Calculated properties

[r²SCAN] P impurity at the coincidence interface of (110)-oriented Mo and (0001)-oriented Ti, energetically preferred interstitial position, 1.05 nm² per solute atom, surface-cell ratio 15:14, rotation angle 0.4°, 1.4% and -0.6% strain applied to Ti (remark: not checked against measurements; an idealized interface, with no sites tried inside the Ti; the partner has distorted): impurity segregation energy with respect to the substitutional position in bulk Mo (negative = attractive) = -2.78 eV